## amorphous 1:1:2 indium-gallium-zinc oxide, O atom (of those within 4 Å) whose 1s level changes most at an O vacancy (charge +2)
r²SCAN with a full core hole results
remark: such values missed their lab check; a learned potential made the glass; some sites aren't minima in HSE06; most sites include a lasting rearrangement of the glass
1σ(ΔE_centroid) for O K-edge absorption over 35 sites: 0.24 eV
shift of the intensity-weighted mean energy of the oxygen K-edge absorption from the same atom's defect-free value, averaged across the 3 sites where the absorber is bound to 1 Ga and 2 Zn: 0.08 eV
shift of the intensity-weighted mean energy of the oxygen K-edge absorption from the same atom's defect-free value, averaged across the 5 sites where the absorber is bound to 1 Ga and 3 Zn: -0.16 eV
shift of the intensity-weighted mean energy of the oxygen K-edge absorption from the same atom's defect-free value, averaged across the 3 sites where the absorber is bound to 2 In and 2 Zn: -0.14 eV
site-matched ΔEc of the O K edge relative to the pristine host, averaged over 3 sites bonded to 1 In, 1 Ga and 1 Zn: 0.07 eV
site-matched ΔEc of the O K edge relative to the pristine host, averaged over 5 sites bonded to 1 In, 1 Ga and 2 Zn: 0.09 eV

## amorphous In-Zn-O with In:Zn = 1:5, O atom (of those within 4 Å) whose 1s level changes most at an O vacancy (charge +2)
r²SCAN with a full core hole results
remark: such values missed their lab check; a learned potential made the glass; some sites aren't minima in HSE06; some sites include a lasting rearrangement of the glass
1σ(ΔE_centroid) for O K-edge absorption over 25 sites: 0.26 eV
shift of the intensity-weighted mean energy of the oxygen K-edge absorption from the same atom's defect-free value, averaged across the 3 sites where the absorber is bound to 2 In and 2 Zn: -0.22 eV
shift of the intensity-weighted mean energy of the oxygen K-edge absorption from the same atom's defect-free value, averaged across the 11 sites where the absorber is bound to 1 In and 3 Zn: -0.06 eV
O K-edge XAS centroid shift versus the same atom in the defect-free cell, averaged over 9 sites with 4 Zn neighbours: -0.08 eV